Computed values

compound; case; method; remark; result
perovskite SrTiO3 with 1 Zn for Ti and 2 La for Sr in 4 formula units; lowest arrangement found, stress-free, space group P1, pseudocubic axes a ≤ b ≤ c, single domain at 0 K and fixed strain; DFT (LDA); "the same calculation in r2SCAN+rVV10 missed its lab check; the cell is polar, so this may be a frozen ferroelectric's response; omits the quantum motion that keeps real SrTiO3 non-polar"; "large-signal εr (E ∥ a, ±1 MV/cm) 89.7; induced dipole moment per unit volume along a at 1 MV/cm (stiffer bias polarity) 7.29 μC/cm2; energy stored per unit volume at 1 MV/cm along a, in the less easily polarised sense 3.34 J/cm³; P_ind at 1 MV/cm along the more polarizable of +a and −a 8.43 μC/cm2; stored energy density ∫E dP from 0 to 1 MV/cm along a, in the softer sense 3.99 J/cm³"
rutile TiO₂; (001) film strained 25% of the way to the lattice of SnO2, space group I212121, the ideal rutile cell's axes a ≤ b, single domain at 0 K and fixed strain; DFT (PBEsol); "the same calculation in r2SCAN+rVV10 missed its lab check; its symmetry isn't settled; undoped rutile TiO2 comes out much too soft"; "effective out-of-plane k value over ±1 MV/cm 473; electric-field-induced polarisation normal to the film plane at 1 MV/cm 41.78 μC/cm2; energy-storage density W at 1 MV/cm normal to the film 14.07 J/cm³"
Sn-substituted rutile TiO₂ (1 Sn_Ti per 8-f.u. cell); single-domain (110)-oriented film, pseudomorphic on SnO₂, Cm symmetry, axes of the ideal rutile cell with a ≤ b, at 0 K and constant strain; r2SCAN+rVV10 with PBEsol's Born charges and ε∞; "this method missed its lab check; the cell is polar, so this may be a frozen ferroelectric's response; undoped rutile TiO2 comes out much too soft"; "effective out-of-plane k value over ±1 MV/cm 71.5; electric-field-induced polarisation normal to the film plane at 1 MV/cm 6.24 μC/cm2; energy-storage density W at 1 MV/cm normal to the film 3.05 J/cm³"
TiO₂ in the anatase structure; (001) film clamped to the lattice of SrRuO3, space group P41212, the ideal anatase cell's axes a ≤ b, single domain at 0 K and fixed strain; DFT (PBEsol); the same calculation in r2SCAN+rVV10 missed its lab check; "effective out-of-plane k value over ±1 MV/cm 64.5; electric-field-induced polarisation normal to the film plane at 1 MV/cm 5.63 μC/cm2; energy-storage density W at 1 MV/cm normal to the film 2.74 J/cm³"
rutile TiO₂ with 1 Ti replaced by Zn and 2 O by F in a supercell of 8 formula units; lowest arrangement found, stress-free, space group C2/m, the ideal rutile cell's axes a ≤ b, single domain at 0 K and fixed strain; r2SCAN+rVV10 with PBEsol's Born charges and ε∞; "this method missed its lab check; undoped rutile TiO2 comes out much too soft"; "large-signal εr (E ∥ b, ±1 MV/cm) 95.9; field-induced polarization along b at 1 MV/cm 8.41 μC/cm2; dielectric energy density at an applied field of 1 MV/cm in the b direction 3.87 J/cm³"
anatase TiO2 with 1 Al for Ti and 1 F for O in 16 formula units; lowest arrangement found, stress-free, space group Pm, the ideal anatase cell's axes a ≤ b, single domain at 0 K and fixed strain; DFT (LDA); the same calculation in r2SCAN+rVV10 missed its lab check; "large-signal εr (E ∥ b, ±1 MV/cm) 46.4; field-induced polarization along b at 1 MV/cm 4.02 μC/cm2; dielectric energy density at an applied field of 1 MV/cm in the b direction 2.00 J/cm³"
SrTiO₃ in its perovskite form; (001) film clamped to the lattice of LaNiO3, space group I4cm, pseudocubic axes a ≤ b, single domain at 0 K and fixed strain; DFT (PBEsol); "the same calculation in r2SCAN+rVV10 missed its lab check; the cell is polar, so this may be a frozen ferroelectric's response; omits the quantum motion that keeps real SrTiO3 non-polar"; "effective out-of-plane k value over ±1 MV/cm 45.1; out-of-plane induced polarization at 1 MV/cm (stiffer sense) 3.48 μC/cm2; stored energy density U (E = 1 MV/cm, out of plane, stiffer polarity) 1.68 J/cm³"
Ba-doped SrTiO₃ perovskite (3 Ba replacing Sr per 4 f.u.); lowest arrangement found, (111) film clamped to the lattice of SrRuO3, space group Pm, pseudocubic axes a ≤ b ≤ c, single domain at 0 K and fixed strain; DFT (PBEsol); "the same calculation in r2SCAN+rVV10 missed its lab check; for one orientation of the dopants; seems to include a switch that may be irreversible; the cell is polar, so this may be a frozen ferroelectric's response; omits the quantum motion that keeps real SrTiO3 non-polar"; "effective out-of-plane k value over ±1 MV/cm 378; out-of-plane induced polarization at 1 MV/cm (stiffer sense) 5.28 μC/cm2; stored energy density U (E = 1 MV/cm, out of plane, stiffer polarity) 2.49 J/cm³"
anatase TiO2 with 1 Y for Ti and 1 P for Ti in 8 formula units; lowest arrangement found, stress-free, space group Cm, the ideal anatase cell's axes a ≤ b, single domain at 0 K and fixed strain; r2SCAN+rVV10 with PBEsol's Born charges and ε∞; "this method missed its lab check; the anatase cell is partly reconstructed"; "large-signal εr (E ∥ b, ±1 MV/cm) 35.2; polarization change ΔP along b under a field of 1 MV/cm applied in the stiffer sense 3.02 μC/cm2; stored energy density at 1 MV/cm along the b axis for the stiffer field polarity 1.50 J/cm³; b-axis polarization induced by a 1 MV/cm field of the softer polarity 3.03 μC/cm2; volumetric capacitive energy density at 1 MV cm⁻¹ along b, for the field sign giving the larger induced polarization 1.51 J/cm³"
anatase TiO₂ supercell of 8 formula units with 1 Ti replaced by Zn and 1 O vacancy; single-domain Cm phase, lowest-energy configuration sampled, clamped at its stress-free lattice, 0 K, parent anatase axes ordered a ≤ b; DFT (PBEsol); "the same calculation in r2SCAN+rVV10 missed its lab check; seems to include a switch that may be irreversible; the cell is polar, so this may be a frozen ferroelectric's response"; "large-signal εr (E ∥ b, ±1 MV/cm) 90.4; polarization change ΔP along b under a field of 1 MV/cm applied in the stiffer sense 3.91 μC/cm2; stored energy density at 1 MV/cm along the b axis for the stiffer field polarity 1.82 J/cm³; b-axis polarization induced by a 1 MV/cm field of the softer polarity 11.93 μC/cm2; volumetric capacitive energy density at 1 MV cm⁻¹ along b, for the field sign giving the larger induced polarization 4.28 J/cm³"
Ge-substituted rutile TiO₂ (4 Ge_Ti per 8-f.u. cell); single quasi-random configuration, monoclinic Cm, ideal rutile axes a ≤ b, monodomain at 0 K, cell clamped at its zero-stress dimensions; DFT (LDA); "the same calculation in r2SCAN+rVV10 missed its lab check; seems to include a switch that may be irreversible; the cell is polar, so this may be a frozen ferroelectric's response; undoped rutile TiO2 comes out much too soft"; "large-signal εr (E ∥ b, ±1 MV/cm) 94.7; polarization change ΔP along b under a field of 1 MV/cm applied in the stiffer sense 3.64 μC/cm2; stored energy density at 1 MV/cm along the b axis for the stiffer field polarity 1.77 J/cm³; b-axis polarization induced by a 1 MV/cm field of the softer polarity 12.96 μC/cm2; volumetric capacitive energy density at 1 MV cm⁻¹ along b, for the field sign giving the larger induced polarization 1.80 J/cm³"
rutile TiO₂ with 1 Ti replaced by Ba and 2 O by F in a supercell of 16 formula units; most stable configuration found, fully relaxed cell, P1 symmetry, parent rutile axes a ≤ b, monodomain response at 0 K and fixed strain; DFT (PBEsol); "the same calculation in r2SCAN+rVV10 missed its lab check; the rutile cell is partly reconstructed; the rutile cell can't hold a distortion that may lower it; the cell is polar, so this may be a frozen ferroelectric's response; undoped rutile TiO2 comes out much too soft"; "εr along c between E = −1 and +1 MV/cm 181; field-induced polarization at 1 MV/cm along c (stiffer field polarity) 15.65 μC/cm2; energy storage density at 1 MV/cm in the stiffer direction along the c axis 7.55 J/cm³; field-induced polarisation along c at 1 MV/cm, softer sense 16.14 μC/cm2; c-axis energy storage density (ESD) at 1 MV/cm for the softer polarity 8.17 J/cm³"
rutile TiO₂ supercell (8 formula units) containing 1 oxygen vacancy and 2 Y substituting for Ti; film orientation: (110), biaxial strain: 0%, configuration: lowest-energy found, space group: Imm2, axes: ideal rutile (a ≤ b), single domain, T: 0 K, strain fixed; r2SCAN+rVV10 with PBEsol's Born charges and ε∞; "this method missed its lab check; for one orientation of the dopants; undoped rutile TiO2 comes out much too soft"; "effective out-of-plane k value over ±1 MV/cm 13.6; electric-field-induced polarisation normal to the film plane at 1 MV/cm 1.12 μC/cm2; energy-storage density W at 1 MV/cm normal to the film 0.56 J/cm³"
anatase TiO₂:Dy,H (1 Dy replacing Ti, 1 interstitial H, 8-formula-unit cell); lowest-energy configuration in the search, zero-stress geometry, symmetry P1, a ≤ b along the parent anatase axes, single-domain crystal at constant strain, 0 K; DFT (LDA); "the same calculation in r2SCAN+rVV10 missed its lab check; the cell is polar, so this may be a frozen ferroelectric's response"; "large-signal εr (E ∥ b, ±1 MV/cm) 42.2; polarization change ΔP along b under a field of 1 MV/cm applied in the stiffer sense 3.61 μC/cm2; stored energy density at 1 MV/cm along the b axis for the stiffer field polarity 1.78 J/cm³; b-axis polarization induced by a 1 MV/cm field of the softer polarity 3.68 μC/cm2; volumetric capacitive energy density at 1 MV cm⁻¹ along b, for the field sign giving the larger induced polarization 1.83 J/cm³"
rutile TiO₂ supercell (12 formula units) containing 1 oxygen vacancy and 2 Er substituting for Ti; lowest arrangement found, stress-free, space group Pm, the ideal rutile cell's axes a ≤ b, single domain at 0 K and fixed strain; DFT (PBEsol); "the same calculation in r2SCAN+rVV10 missed its lab check; the rutile cell can't hold a distortion that may lower it; functionals disagree on whether it's polar; the cell is polar, so this may be a frozen ferroelectric's response; its symmetry isn't settled; undoped rutile TiO2 comes out much too soft"; "large-signal εr (E ∥ b, ±1 MV/cm) 55.0; polarization change ΔP along b under a field of 1 MV/cm applied in the stiffer sense 4.72 μC/cm2; stored energy density at 1 MV/cm along the b axis for the stiffer field polarity 2.16 J/cm³; b-axis polarization induced by a 1 MV/cm field of the softer polarity 4.85 μC/cm2; volumetric capacitive energy density at 1 MV cm⁻¹ along b, for the field sign giving the larger induced polarization 2.22 J/cm³"
rutile TiO₂; (101) film at +0.5% biaxial strain, space group P21/c, the ideal rutile cell's axes, single domain at 0 K and fixed strain; DFT (LDA); "the same calculation in r2SCAN+rVV10 missed its lab check; undoped rutile TiO2 comes out much too soft"; "effective out-of-plane k value over ±1 MV/cm 255; electric-field-induced polarisation normal to the film plane at 1 MV/cm 22.53 μC/cm2; energy-storage density W at 1 MV/cm normal to the film 9.92 J/cm³"
perovskite SrTiO3 with 3 La for Sr and 3 Al for Ti in 8 formula units; one quasi-random cell, stress-free, space group P1, pseudocubic axes a ≤ b ≤ c, single domain at 0 K and fixed strain; DFT (LDA); "the same calculation in r2SCAN+rVV10 missed its lab check; omits the quantum motion that keeps real SrTiO3 non-polar"; "large-signal εr (E ∥ b, ±1 MV/cm) 84.4; polarization change ΔP along b under a field of 1 MV/cm applied in the stiffer sense 7.27 μC/cm2; stored energy density at 1 MV/cm along the b axis for the stiffer field polarity 3.38 J/cm³; b-axis polarization induced by a 1 MV/cm field of the softer polarity 7.50 μC/cm2; volumetric capacitive energy density at 1 MV cm⁻¹ along b, for the field sign giving the larger induced polarization 3.51 J/cm³"
rutile TiO2 with 2 Ga for Ti and 1 O vacancy in 8 formula units; lowest arrangement found, (101) film clamped to the lattice of IrO2, space group P1, the ideal rutile cell's axes, single domain at 0 K and fixed strain; r2SCAN+rVV10 with PBEsol's Born charges and ε∞; "this method missed its lab check; for one orientation of the dopants; undoped rutile TiO2 comes out much too soft"; "effective out-of-plane k value over ±1 MV/cm 75.5; out-of-plane induced polarization at 1 MV/cm (stiffer sense) 6.15 μC/cm2; stored energy density U (E = 1 MV/cm, out of plane, stiffer polarity) 3.01 J/cm³"
Ca₃Hf₂O₇ (Ruddlesden-Popper); stress-free, space group Cmc21, the ideal Ruddlesden-Popper cell's axes a ≤ b, single domain at 0 K and fixed strain; DFT (PBEsol); not checked against measurements; "large-signal εr (E ∥ b, ±1 MV/cm) 23.0; polarization change ΔP along b under a field of 1 MV/cm applied in the stiffer sense 1.93 μC/cm2; stored energy density at 1 MV/cm along the b axis for the stiffer field polarity 0.97 J/cm³; b-axis polarization induced by a 1 MV/cm field of the softer polarity 1.96 μC/cm2; volumetric capacitive energy density at 1 MV cm⁻¹ along b, for the field sign giving the larger induced polarization 0.98 J/cm³"
rutile TiO₂ supercell (8 formula units) containing 1 oxygen vacancy and 2 Sc substituting for Ti; film orientation: (110), biaxial strain: 0%, configuration: lowest-energy found, space group: Imm2, axes: ideal rutile (a ≤ b), single domain, T: 0 K, strain fixed; r2SCAN+rVV10 with PBEsol's Born charges and ε∞; "this method missed its lab check; for one orientation of the dopants; undoped rutile TiO2 comes out much too soft"; "effective out-of-plane k value over ±1 MV/cm 19.1; out-of-plane induced polarization at 1 MV/cm (stiffer sense) 1.57 μC/cm2; stored energy density U (E = 1 MV/cm, out of plane, stiffer polarity) 0.78 J/cm³"
rocksalt MgO with 4 Mg replaced by Be in a supercell of 16 formula units; one quasi-random cell, (111) film at +2% biaxial strain, space group P1, pseudocubic axes a ≤ b ≤ c, single domain at 0 K and fixed strain; r2SCAN+rVV10 with PBEsol's Born charges and ε∞; "not checked against measurements; for one orientation of the dopants; r2SCAN+rVV10 misses the rise in permittivity seen in real (Be,Mg)O films"; "effective out-of-plane k value over ±1 MV/cm 9.63; electric-field-induced polarisation normal to the film plane at 1 MV/cm 0.76 μC/cm2; energy-storage density W at 1 MV/cm normal to the film 0.38 J/cm³"
rutile TiO₂ supercell (8 formula units) containing 1 oxygen vacancy and 2 Sc substituting for Ti; lowest arrangement found, (110) film clamped to the lattice of RuO2, space group Imm2, the ideal rutile cell's axes a ≤ b, single domain at 0 K and fixed strain; DFT (LDA); "the same calculation in r2SCAN+rVV10 missed its lab check; for one orientation of the dopants; undoped rutile TiO2 comes out much too soft"; "effective out-of-plane k value over ±1 MV/cm 19.1; out-of-plane induced polarization at 1 MV/cm (stiffer sense) 1.58 μC/cm2; stored energy density U (E = 1 MV/cm, out of plane, stiffer polarity) 0.79 J/cm³"
Hf-substituted rutile TiO₂ (1 Hf_Ti per 8-f.u. cell); (110)-oriented film under -2% biaxial strain, space group C2/m, axes of the ideal rutile cell with a ≤ b, single domain, 0 K, constant strain; DFT (PBEsol); "the same calculation in r2SCAN+rVV10 missed its lab check; for one orientation of the dopants; seems to include a switch that may be irreversible; undoped rutile TiO2 comes out much too soft"; "effective out-of-plane k value over ±1 MV/cm 278; electric-field-induced polarisation normal to the film plane at 1 MV/cm 24.54 μC/cm2; energy-storage density W at 1 MV/cm normal to the film 9.86 J/cm³"
perovskite SrZrO3; (110) film at +2% biaxial strain, space group Pnma, pseudocubic axes a ≤ b, single domain at 0 K and fixed strain; DFT (PBEsol); not checked against measurements; "effective out-of-plane k value over ±1 MV/cm 36.6; electric-field-induced polarisation normal to the film plane at 1 MV/cm 3.16 μC/cm2; energy-storage density W at 1 MV/cm normal to the film 1.58 J/cm³"
rutile TiO₂ supercell (8 formula units) containing 1 oxygen vacancy and 2 Dy substituting for Ti; clamped single-domain crystal at 0 K, lowest-energy atomic arrangement found, optimized at zero stress, space group Imm2, referred to ideal rutile axes a ≤ b; r2SCAN+rVV10 with PBEsol's Born charges and ε∞; "this method missed its lab check; undoped rutile TiO2 comes out much too soft"; "εr along c between E = −1 and +1 MV/cm 45.2; induced polarization ΔPc (E ∥ c, 1 MV/cm) 3.91 μC/cm2; ESD at 1 MV/cm along c 1.95 J/cm³"
LaAlO₃ in its perovskite form; monodomain C2/c phase under +2% (110) epitaxial strain, pseudocubic axes chosen so that a ≤ b, 0 K, lattice vectors fixed; DFT (PBEsol); not checked against measurements; "effective out-of-plane k value over ±1 MV/cm 27.5; electric-field-induced polarisation normal to the film plane at 1 MV/cm 2.35 μC/cm2; energy-storage density W at 1 MV/cm normal to the film 1.17 J/cm³"
(Sr, F) co-doped anatase TiO₂ (1 Sr_Ti + 2 F_O in 8 f.u.); most stable of the configurations tested, unstressed P-42m structure, axes as in ideal anatase with a ≤ b, single-domain constant-strain values at 0 K; r2SCAN+rVV10 with PBEsol's Born charges and ε∞; this method missed its lab check; "large-signal εr (E ∥ b, ±1 MV/cm) 45.2; field-induced polarization along b at 1 MV/cm 3.91 μC/cm2; dielectric energy density at an applied field of 1 MV/cm in the b direction 1.95 J/cm³"
B1-MgO/B1-CaO (110) superlattice; 1 and 1 cation planes in turn, stress-free, space group P4/mmm, pseudocubic axes a ≤ b, single domain at 0 K and fixed strain; r2SCAN+rVV10 with PBEsol's Born charges and ε∞; "not checked against measurements; r2SCAN+rVV10 misses the rise in permittivity seen in real (Be,Mg)O films"; "relative permittivity perpendicular to the layers, evaluated between ±1 MV/cm 36.8; induced polarization perpendicular to the layers at E = 1 MV/cm 3.17 μC/cm2; stored energy density at an out-of-plane field of 1 MV/cm 1.59 J/cm³"
rocksalt MgO with 1 Mg replaced by Be in a supercell of 16 formula units; film with 0% biaxial strain in the (111) plane, R3m symmetry, pseudocubic frame with a ≤ b ≤ c, single-domain state at constant strain and 0 K; DFT (PBEsol); "not checked against measurements; r2SCAN+rVV10 misses the rise in permittivity seen in real (Be,Mg)O films"; "effective out-of-plane k value over ±1 MV/cm 10.3; out-of-plane induced polarization at 1 MV/cm (stiffer sense) 0.82 μC/cm2; stored energy density U (E = 1 MV/cm, out of plane, stiffer polarity) 0.41 J/cm³"
rutile-type TiO₂ with 1 Al and 1 P substituted on the Ti sublattice per 16-formula-unit cell; most stable configuration found, fully relaxed cell, P1 symmetry, parent rutile axes a ≤ b, monodomain response at 0 K and fixed strain; r2SCAN+rVV10 with PBEsol's Born charges and ε∞; "this method missed its lab check; the rutile cell can't hold a distortion that may lower it; the cell is polar, so this may be a frozen ferroelectric's response; undoped rutile TiO2 comes out much too soft"; "εr along c between E = −1 and +1 MV/cm 127; field-induced polarization at 1 MV/cm along c (stiffer field polarity) 10.38 μC/cm2; energy storage density at 1 MV/cm in the stiffer direction along the c axis 4.68 J/cm³; field-induced polarisation along c at 1 MV/cm, softer sense 11.99 μC/cm2; c-axis energy storage density (ESD) at 1 MV/cm for the softer polarity 5.34 J/cm³"
rutile-based superlattice of TiO₂ and GeO₂ layered parallel to the (101) plane; alternating 2 and 1 cation planes, relaxed to zero stress, space group P21/c, ideal rutile axes, single-domain response at constant strain and 0 K; r2SCAN+rVV10 with PBEsol's Born charges and ε∞; "this method missed its lab check; undoped rutile TiO2 comes out much too soft"; "relative permittivity perpendicular to the layers, evaluated between ±1 MV/cm 35.2; induced polarization perpendicular to the layers at E = 1 MV/cm 3.03 μC/cm2; stored energy density at an out-of-plane field of 1 MV/cm 1.52 J/cm³"
(Ga, Cl) co-doped anatase TiO₂ (1 Ga_Ti + 1 Cl_O in 8 f.u.); lowest-energy configuration in the search, zero-stress geometry, symmetry P1, a ≤ b along the parent anatase axes, single-domain crystal at constant strain, 0 K; DFT (PBEsol); the same calculation in r2SCAN+rVV10 missed its lab check; "large-signal εr (E ∥ a, ±1 MV/cm) 28.4; induced dipole moment per unit volume along a at 1 MV/cm (stiffer bias polarity) 2.41 μC/cm2; energy stored per unit volume at 1 MV/cm along a, in the less easily polarised sense 1.20 J/cm³; P_ind at 1 MV/cm along the more polarizable of +a and −a 2.44 μC/cm2; stored energy density ∫E dP from 0 to 1 MV/cm along a, in the softer sense 1.22 J/cm³"